Crystal; Symmetry; System; Theory; Remark; Result; observed
B2 RuAl; Pm-3m; Ta substituting for Ru, 1 in 16; DFT-r2SCAN; -; "lattice constant a 2.999 Å; mean distance from the doped site to its 8 nearest neighbours 2.747 Å; change in volume per atom 1.638 %"; -
barium scandium tantalum oxide Ba3ScTa2O9; P-3m1; Va(Ta)[0] defect, 30-atom cell, chemical potentials of the pure elements; DFT-HSE06; doubtful: it includes the strain energy of another functional's geometry; formation energy 13.44 eV; -
In5GaP2As4; P3m1; Ga(In)[0] defect (site 2 of 5), 36-atom cell, chemical potentials of the pure elements; MS-PBEl; doubtful: it includes the strain energy of another functional's geometry; formation energy -0.30 eV; -
BaScAs; P4/nmm; -; DFT-PBEsol; -; "density of states within about 0.2 eV of the Fermi level 1.050 states/eV per atom; shear modulus (Hill average) 13.47 GPa; Young's modulus (Hill average) 33.99 GPa; elastic constant C11 72.06 GPa; elastic constant C12 19.90 GPa; elastic constant C13 11.82 GPa"; -
AsP; P21/m; two-dimensional structure, N = 4 layers; HSE06+D3(BJ); -; electron affinity 4.30 eV; -
rubidium palladium oxide Rb2PdO2; Immm; F(O) defect, 1 of 14 replaced; DFT-HSE06; -; "computed widest gap near the Fermi level 2.486 eV; computed gap between filled and empty levels 2.486 eV; net spin moment of the cell 1 μB; largest spin moment on one atom 0.658 μB"; -
niobium oxide Nb2O5; P-1; -; DFT-HSE06; -; "computed widest gap near the Fermi level 3.718 eV; computed gap between filled and empty levels 3.718 eV"; Nb2O5 (phase not stated): band gap = 3.4 eV (n-type)
ordered TlBr0.8I0.2 (110) surface; I4/mmm; 10.0 Å slab; PET-MAD-S 1.6 (machine-learned potential); -; surface energy 0.09 J/m2; -
Y6Sb2AsTe3; P-1; Va(Te)[0] defect (site 2 of 2), simulation box of 36 atoms; HISS; -; density of states within about 0.4 eV of the Fermi level 0.329 states/eV per atom; -
LaNiO3; R-3c; Ti substituting for Ni, 1 in 8; DFT-r2SCAN; -; "density of states within about 0.4 eV of the Fermi level 0.074 states/eV per atom; spin polarisation near the Fermi level 82.09 %; net spin moment of the cell 8 μB; largest spin moment on one atom 1.407 μB"; -
ordered In0.4Ga0.6As0.2Sb0.8 (010) surface; Imm2; 4.4 Å slab; DFT-r2SCAN; -; "mean distance to the nearest neighbour 2.614 Å; distance between the film's outermost nuclei 3.487 Å; shortest distance between two atoms 2.543 Å"; -
niobium ruthenium carbide NbRuC; P4/nmm; -; DFT-r2SCAN; -; "lattice constant a 3.092 Å; lattice constant c 7.699 Å; density 9.294 g/cm³; mean distance to the nearest neighbour 2.074 Å; mean distance from C to its 6 nearest neighbours 2.164 Å"; -
Sr-Mg-Zn compound SrMgZn; P-6m2; -; MACE-MPA-0 (machine-learned potential); without LO-TO splitting; highest zone-center phonon frequency 199 cm-1; -
Ta2W3S5Se5; Cm; W(i)[0] defect, simulation box of 30 atoms; HSE06+D3(BJ); -; density of states within about 0.4 eV of the Fermi level 0.143 states/eV per atom; -
Ir-Co-Al compound Ir5CoAl4; P4/mmm; (110) surface, 8.4 Å slab; DFT-HSE06; doubtful: it includes the strain energy of another functional's geometry; surface energy 2.51 J/m2; -
NaLiPbGeCl6; R3; -; DFT-HSE06; -; energy of mixing from Li2PbGeCl6 and Na2PbGeCl6 in the R3 structure -0.752 meV/atom; -
ordered Hg0.8Zn0.2S (100) surface; I-4m2; 4.1 Å slab; SOGGA; doubtful: it includes the strain energy of another functional's geometry; surface energy 0.22 J/m2; -
MnRuRh2Ga2; Cm; -; DFT-r2SCAN; -; formation energy -0.58 eV/atom; -
Co-Ni compound Co3Ni8; C2/m; (100) surface, 3.8 Å slab; DFT-r2SCAN; -; surface energy 2.67 J/m2; -
platinum tantalum selenide PtTa2Se6; -; Va(Se)[0] defect (site 1 of 3) in a sheet, 27-atom cell, chemical potentials of the pure elements; DFT-r2SCAN; -; formation energy 2.75 eV; -
Zr-Fe-Cu compound Zr3Fe2Cu; P4/mmm; (110) surface, 8.8 Å slab; r²SCAN+rVV10; -; surface energy 2.11 J/m2; -
high-pressure orthorhombic FeP4; -; -; DFT-PBEsol; -; formation energy -0.50 eV/atom; -
SbS; P-3m1; Sb(S)[0] defect (site 3 of 3), simulation box of 36 atoms; r²SCAN+D3(BJ); -; "mean outward shift of the defect site's first shell of neighbours 0.064 Å; largest shift of a host atom 0.237 Å"; -
Sc3NiZn2; Cmmm; (010) surface, 13.7 Å film; optB88-vdW; -; surface energy 1.64 J/m2; -